Simulation summary

crystal, space group, case, theory, remark, result
amorphous Si3N4 with surface densities of 4.3 NH2 and 4.3 NH per nm², -, "reaction N-H* + Ru(C6H6)(chd) → N-Ru(C6H6)(chd·H)* (Ru(C6H6)(chd) = (benzene)(1,3-cyclohexadiene)ruthenium), A = 1.16 nm², P = 10 Pa", transition-state theory on r2SCAN+rVV10, this method missed its lab check on sticking probabilities; a lower path may exist; its edge-sharing tetrahedra may be unusually reactive; one patch of a glass that a learned potential made; other bonds change too; the slab has a lower form, "Arrhenius activation energy Ea with the adsorbed state as initial state, T = 250 °C 1.73 eV; log10 of the attempt frequency for reaction from the adsorbed state in s⁻¹ at 250 °C 13.3; log10(k/s⁻¹) from the adsorbed state at 250 °C -3.4; base-10 logarithm of the reverse rate coefficient in s⁻¹ at 250 °C 6.5; base-10 logarithm of the per-site forward rate in s⁻¹ at 250 °C, assuming no reverse reaction -9.5"
hexagonal Zr, "P63/mmc, #194", "Ni diffusing by the vacancy mechanism, occupying the Zr lattice site, associated with a missing Zr atom", optB86b-vdW on r2SCAN geometries, the same calculation in r2SCAN missed its lab check on differences between solutes, "activation energy for diffusion including vacancy formation, thermal equilibrium vacancies 2.75 eV; diffusion activation energy at constant vacancy concentration 0.58 eV"
densified vitreous SiO2, -, "reaction Si-O + HF → Si-F + H-O of one molecule with one Si-O bond, at one 1.64 Å bond picked for a low product, with the attacked Si bonded to 4 O, and the leaving O to 2 Si at an angle of 123° to the bond, at the transition state", r2SCAN+rVV10, the glass is a bond-switching model; a higher saddle may lie on the way, imaginary frequency ν‡ with the rest of the glass network frozen 588 cm⁻¹; Si···O separation of the attacked centre and the leaving atom 1.78 Å; Si(attacked)–F(molecule) distance 1.89 Å; distance of the transferred hydrogen atom from the molecule's fluorine atom 1.19 Å; d(O_leaving–H_transferred) 1.18 Å
SiO2/4H-SiC structure with polar interfaces, -, Si atom (bonded to 1 O at 1.66 Å and 4 C at 1.87 to 2.01 Å; bonded to the added C; 0.3 Å into the 4H-SiC from the interface at the C face (000-1) of 4H-SiC) at interstitial C (charge -1; spin moment 1 μB; 2.2 Å into the 4H-SiC from the interface at the C face (000-1) of 4H-SiC) in a stack, r2SCAN ΔSCF on HSE06 geometries, atoms' shifts narrowly missed their lab check; one small model of the interface; the mean of any spin-split line; the frozen core made Si's shifts 12% too large in test molecules, ΔEB(Si 2p) relative to the mean EB inside the 4H-SiC without the defect -0.24 eV
Al(C2H5)2Cl adsorbed on Al/Rh-terminated RhAl(110), -, -, r2SCAN+rVV10//rev-vdW-DF2, the same calculation in rev-vdW-DF2 missed its lab check on binding energies, "ΔG of adsorption at 200 °C and a pressure of 10 Pa, harmonic adsorbate model -0.60 eV; ΔG of adsorption at 300 °C and a pressure of 10 Pa, harmonic adsorbate model -0.31 eV; ΔG of adsorption at 400 °C and a pressure of 10 Pa, harmonic adsorbate model -0.01 eV"
SrTiO3 with the perovskite structure, -, "(001) film clamped to the lattice of SrNbO3, space group Ima2", LDA, not checked against measurements, total-energy difference (strained minus stress-free cell) 89.3 meV per formula unit; ⟨σ∥⟩ (tension positive) 6.9 GPa; imposed biaxial strain (positive values are tensile) 3.19 %
hexagonal La2O3, "P-3m1, #164", "missing O atom, charge -1, spin 1/2, on the O site with 6 La at a mean 2.73 Å, about C3v symmetry, nucleus: O with 4 La at 2.31 to 2.42 Å, 2.42 Å from the atom with the most spin, mean of 3 alike", r2SCAN on HSE06 geometries, this charge is never the stable one; the defect's images may have set the spin's place, ¹⁷O quadrupolar coupling constant CQ 0.99 MHz; spin-up minus spin-down electron count in the atom's Voronoi cell 0.065 electrons
symmetric [010] tilt grain boundary on the (501) plane in beta-tin, -, -, PBEsol, not checked against measurements; a lower structure may exist; may depend on the cell's size, work of separation 0.94 J/m^2
SnF4 (001) surface, -, "reaction Sn* + 4 F* + 2 Hacac(g) → Sn vacancy + SnF2(acac)2(g) + 2 HF(g) at a top Sn atom (originally bonded to 6 F), 1.65 nm² supercell", RPBE//r2SCAN+rVV10, r2SCAN+rVV10 missed its lab check on which materials etch, overall reaction energy per atom removed 1.22 eV
c-Si, -, "Be interstitial defect, most stable configuration of each charge state", r²SCAN, -, "minimum eigenvalue of the elastic dipole tensor P(q = +1), electron chemical potential at the VBM (positive for a defect that expands the host) 0.0 eV; elastic dipole tensor, middle principal component, q = +1, EF at VBM, positive if the defect expands the lattice 0.0 eV; largest principal value of the elastic dipole tensor in charge state +1 with the Fermi level at the VBM (positive for lattice expansion) 8.7 eV"
the reaction AlH3(N(CH3)3)* → AlH2(N(CH3)3)* + H* on Ir(111), -, -, rev-vdW-DF2, this method puts whole depositions too far uphill, "reaction energy relative to isolated adsorbed species, without coadsorbate interactions -0.08 eV"
CH2 on Hf/N-terminated HfN(100), -, -, rev-vdW-DF2, the program warned about an electronic state, q_ads (Bader) -1.01 e; adsorption-induced work function change at a coverage of one adsorbate per 1.03 nm² 0.44 eV; highest harmonic wavenumber of the adsorbate 2940 cm⁻¹
fluorine-terminated m-HfO2(-111) with a F surface density of 18.3 nm⁻², -, "reaction Hf(NH2)2* + F* + NH3(g) → Hf(NH2)3* + HF(g) at a top Hf atom (originally bonded to already come out onto the surface, 6.3 Å from its site, and has 6 F), rebuilt surface geometry, in-plane cell area 1.31 nm²", RPBE//r2SCAN+rVV10, "not checked against measurements; the surface has many rebuilt forms, and lower ones may exist; the surface is metastable, as it has a lower form", ligand uptake energy (negative = exothermic) 0.87 eV
rock-salt Al0.67Sc0.33N with 12.5% Si substitution and 4.17% compensating cation vacancies (both per cation site), -, "stress-free, Al24Sc16Si6N48 SQS supercell, one configuration", r2SCAN+rVV10, -, effective coordination number of Al 5.6; average bond length lav of Al 2.047 Å; effective coordination number of Sc 5.8; average bond length lav of Sc 2.163 Å; effective coordination number of Si 5.3; average bond length lav of Si 1.936 Å
"SF4/W(110), clean surface", -, "coverage 0.88 per nm², reacted: split into S (on W) and 4 × F (on W), 4 S-F bonds opened", rev-vdW-DF2, the same calculation in r2SCAN+rVV10 missed its lab check; other products may be lower, E_ads for reactive adsorption from the gas phase (negative if exothermic) -10.91 eV
Si44N62H26 model of a-SiN:H with 20% hydrogen content, -, "reaction Si-H + H2 → Si-H + H2 of one molecule with one Si-H bond, at one 1.45 Å bond picked as typical, with the attacked Si bonded to 1 H and 3 N, and the leaving H to 1 Si, at the transition state", r2SCAN+rVV10, the glass is a bond-switching model; a higher saddle may lie on the way, Bader charge on Si at the site of attack 2.94 e; Bader charge q(H) of the leaving atom -0.44 e; net Bader charge on the reacting molecule's attacking H -0.67 e; net Bader charge on the transferring H 0.30 e
the reaction Mo(CH2CHCHCH2)(CH2CHCCH2)* → Mo(CH2CHCHCH2)* + CH2CHCCH2* on Mo(110), -, -, harmonic transition-state theory on RPBE//rev-vdW-DF2, "the barrier may be far too high, as the path may not begin at the reactant's lowest pose", log10 of the forward rate constant in s⁻¹ at 200 °C 6.4; log10 of the forward rate constant in s⁻¹ at 300 °C 7.8; log10 of the forward rate constant in s⁻¹ at 400 °C 8.8; log10 of the backward rate constant in site⁻¹ s⁻¹ at 300 °C and unit coverages 3.4
monoclinic β-Ga2O3 (C2/m) with 2.78% of the O atoms replaced by F (1.6×10²¹ cm⁻³), -, "ordered neutral dopants, 3 Ga neighbors (1 tetrahedral), undoped-host lattice (r2SCAN), site sym. m, w/o SOC", HSE06 on r2SCAN geometries, "not checked against measurements; another form is close in energy, and other methods may prefer it", Fermi energy measured from the bottom of the conduction band for rigid filling of the undoped host bands with as many electrons 1.371 eV; DOS(EF) of the pristine host under equivalent rigid-band electron doping 2.2e+21 per eV per cm³
"Si-doped In2O3 (Ia-3, 9.5×10²⁰ cm⁻³, 3.12% of In sites substituted)", -, "neutral dopants periodically arranged on sites of symmetry -3 with 6-fold oxygen coordination, undoped lattice constants from r2SCAN, SOC omitted", r²SCAN, "not checked against measurements; another form is close in energy, and other methods may prefer it", "electron–dopant coupling strength (RMS matrix element × cell volume, Δk = 0.62 Å⁻¹, 1.21 eV from the CB edge) 15 eV Å³"
the aqueous cleavage of the Si-N bond of Si(OH)2F-NHSiH3 (a cluster model of silicon nitride) by HF2⁻, -, "3 further explicit waters, etchant at 1 mol/L, associative path", LC-ωPBE-D3(BJ)/SMD//B3LYP-D4, this method missed its lab check; the change with temperature is unreliable; ωB97M-V's Si-N barriers are far below those from measured etch rates, log10 of the reaction rate per bond in 1/s from the Eyring equation at 80 °C with 1 M etchant 5.1
gas-phase dissociation Ga(OEt)⁺ → Ga⁺ + OEt, -, -, ωB97M-V//ωB97X-D3(BJ), not checked against measurements; a structure keeps a stray imaginary mode, dissociation energy D_0 1.11 eV
dissociation of an isolated AlHCl molecule into AlH and Cl⁻ upon capture of a free electron, -, -, CCSD(T)//ωB97X-D3(BJ), not checked against measurements, thermochemical reaction threshold ΔE(0 K) 0.07 eV
gas-phase dissociative ionization e⁻ + SnMe3Et → SnMe2Et⁺ + CH3 + 2 e⁻, -, -, B2GP-PLYP-D3(BJ)//ωB97X-D3(BJ), not checked against measurements, thermochemical reaction threshold ΔE(0 K) 9.13 eV
surface reaction CH3CH(ads) + O(ads) → CH2CH(ads) + OH(ads) on Rh(211), -, -, harmonic transition-state theory on RPBE//rev-vdW-DF2, -, "log10 of the forward rate constant in s⁻¹ at 200 °C, per site at unit coverages -1.9; log10 of the forward rate constant in s⁻¹ at 300 °C, per site at unit coverages 0.5; log10 of the forward rate constant in s⁻¹ at 400 °C, per site at unit coverages 2.2; log10 of the backward rate constant in site⁻¹ s⁻¹ at 300 °C and unit coverages -1.0"
zinc-blende BP, -, "Co dopant on a B site, growth conditions chosen to minimise the dopant's formation energy, chemical potentials of -0.38 eV (Co) and -0.31 eV (B) referenced to the elements", r2SCAN with HSE06 band edges, not checked against measurements, energy of formation for net charge +2 with the electron chemical potential at the VBM 2.15 eV; energy of formation for net charge +1 with the electron chemical potential at the VBM 2.13 eV; energy of formation for net charge 0 with the electron chemical potential at the VBM 2.87 eV; energy of formation for net charge -1 with the electron chemical potential at the VBM 4.25 eV; energy of formation for net charge -2 with the electron chemical potential at the VBM 6.70 eV; formation energy (EF = Eg/2) 2.87 eV
gas-phase protolysis Si(CH3)3(N(CH3)2) + N2H4 → Si(CH3)2(N(CH3)2)(NHNH2) + CH4, -, -, r2SCAN-D4//ωB97X-D3(BJ), the same calculation in ωB97M-V missed its lab check on activation energies, activation enthalpy at 298 K relative to the separated reactants on the singlet surface 174.3 kJ/mol
B3-type Al0.83Sc0.17N with Gd at 8.33% cation-site occupancy, -, "stress-free, Al36Sc8Gd4N48 SQS supercell, one configuration", LDA, not checked against measurements, lattice parameter a 4.492 Å
amorphous In2O3, -, "O atom (bonded to 3 In; 3.33 Å from the defect) at interstitial H (charge -1; as H on metal; nearest metals In at 1.8 Å, In at 2.0 Å, In at 2.8 Å, In at 3.2 Å and In at 3.3 Å)", HSE06 on r2SCAN geometries, such values missed their lab check; a learned potential made the glass; usually not the lowest form at this charge, ¹⁷O quadrupolar coupling constant C_Q 5.28 MHz
monoclinic P21/c ZrO2 co-doped with Ba (6.25%) and W (6.25%) on the cation sublattice, -, "stress-free, Zr28Ba2W2O64 SQS supercell, one configuration", r²SCAN, -, "average clamped static dielectric constant 24.5; smallest principal static relative permittivity, strain-clamped 19.8; middle eigenvalue of the static dielectric tensor at fixed strain 25.3; highest principal static relative permittivity at constant strain 28.5"
gaseous ZrCl2(NH2)2, -, -, PBE0-D3(BJ), -, "dipole moment 3.33 D; highest occupied molecular orbital eigenvalue, ε_HOMO -7.86 eV; computed ΔE_HOMO-LUMO 6.44 eV; zero-point vibrational energy 135.0 kJ/mol; standard molar entropy S°_m(298 K) 396 J/(mol K); harmonic frequency of the strongest IR band 492 cm⁻¹"
Sn at a (10-12)[1-210] STGB in hcp Ru, -, "taking the place of ruthenium atoms, 5.84 solute atoms per square nanometre", r2SCAN + Landauer transport, this method missed its lab check on pure metals' clean boundaries; may not be converged, additional specific resistance due to the solute 0.29 fΩ m²; specific resistance (resistance × area) 0.834 fΩ m²; mean electron reflection probability 59.2 %; Landauer conductance per unit area 0.7098 ×10¹⁵ S/m²
polar Pca2₁ ZrO2 with cation-site fractions of 6.25% Al and 6.25% Ta, -, "(001) thin film under 0% epitaxial strain, equal biaxial, one Zr28Al2Ta2O64 SQS supercell, single-domain, Cartesian 1 along the longest lattice vector of the polar cell, 3 along +P with fluorite as the zero of polarization", r2SCAN+rVV10, not checked against measurements, piezoelectric stress coefficient e33 -1.79 C/m²; piezoelectric stress coefficient e31 -2.45 C/m²; piezoelectric stress coefficient e32 -2.18 C/m²; piezoelectric stress coefficient e15 -0.36 C/m²; piezoelectric stress coefficient e24 0.82 C/m²